First-principles data

- SmPd2Pb in Fm-3m: r²SCAN G 16 GPa, modulus of elasticity 46 GPa